First-principles data

harmonic transition-state theory on rev-vdW-DF2 run on reaction Mo(acac)3* + O* → Mo(acac)2* + CH3C(O)2CHC(CH3)O* on Mo(110), acac: acetylacetonate (remark: this method missed its lab check on barriers; a much lower path may exist; only an estimate, as no saddle converged) finished: log10 of the forward reaction rate per site in s⁻¹ at unit coverages and 200 °C = -8.2, log10 of the forward reaction rate per site in s⁻¹ at unit coverages and 300 °C = -4.4, log10 of the forward reaction rate per site in s⁻¹ at unit coverages and 400 °C = -1.7, log₁₀(k_−1/s⁻¹), reverse step, per site with θ = 1 for each reacting adsorbate, T = 300 °C = -2.1
harmonic transition-state theory on rev-vdW-DF2 run on *CCHCCHO → *CCHCCO + *H over Ru(10-15) (remark: this method missed its lab check on barriers) finished: decadic logarithm of the forward rate coefficient in s⁻¹ at 200 °C = 3.6, decadic logarithm of the forward rate coefficient in s⁻¹ at 300 °C = 5.2, decadic logarithm of the forward rate coefficient in s⁻¹ at 400 °C = 6.4, log₁₀(k_−1/s⁻¹), reverse step, per site with θ = 1 for each reacting adsorbate, T = 300 °C = 4.8